Calculated properties

Crystal	System	Functional	Remark	Result
an isolated pair of neutral Li and Ti atoms	lowest electronic state found, head-on collision, by centre-of-mass energy	scalar-relativistic LDA	not checked against measurements	distance of closest approach (at 1 eV) 1.627 Å; distance of closest approach (at 3 eV) 1.383 Å; distance of closest approach (at 10 eV) 1.111 Å; distance of closest approach (at 30 eV) 0.883 Å; distance of closest approach (at 100 eV) 0.622 Å; distance of closest approach (at 300 eV) 0.4165 Å
yttrium–cesium neutral-atom pair in isolation	energies in the center-of-mass system, collision at zero impact parameter, lowest state found	scalar-relativistic LDA	not checked against measurements	distance of closest approach (at 1000 eV) 0.705 Å; distance of closest approach (at 3000 eV) 0.501 Å
cadmium–thallium neutral-atom pair in isolation	energies in the center-of-mass system, collision at zero impact parameter, lowest state found	scalar-relativistic r2SCAN	not checked against measurements; lacks spin-orbit coupling, which matters here	distance of closest approach (at 1 eV) 2.291 Å; distance of closest approach (at 3 eV) 2.094 Å; distance of closest approach (at 10 eV) 1.830 Å; distance of closest approach (at 30 eV) 1.572 Å; distance of closest approach (at 100 eV) 1.284 Å
potassium–technetium neutral-atom pair in isolation	energies in the center-of-mass system, collision at zero impact parameter, lowest state found	scalar-relativistic CCSD(T)	not checked against measurements; less sure, as one determinant describes the pair poorly	distance of closest approach (at 1 eV) 2.245 Å
calcium–germanium neutral-atom pair in isolation	energies in the center-of-mass system, collision at zero impact parameter, lowest state found	scalar-relativistic PBE0	not checked against measurements	distance of closest approach (at 1000 eV) 0.525 Å; distance of closest approach (at 3000 eV) 0.3573 Å
an isolated pair of neutral V and Cs atoms	lowest electronic state found, head-on collision, by centre-of-mass energy	scalar-relativistic CCSD(T)	not checked against measurements; less sure, as one determinant describes the pair poorly	distance of closest approach (at 1 eV) 2.314 Å; distance of closest approach (at 3 eV) 2.040 Å; distance of closest approach (at 10 eV) 1.738 Å; distance of closest approach (at 30 eV) 1.455 Å
silicon–xenon neutral-atom pair in isolation	energies in the center-of-mass system, collision at zero impact parameter, lowest state found	scalar-relativistic Hartree-Fock	not checked against measurements	distance of closest approach (at 1000 eV) 0.567 Å; distance of closest approach (at 3000 eV) 0.3788 Å
chromium–gallium neutral-atom pair in isolation	energies in the center-of-mass system, collision at zero impact parameter, lowest state found	scalar-relativistic CCSD(T)	not checked against measurements; less sure, as one determinant describes the pair poorly	distance of closest approach (at 30 eV) 1.265 Å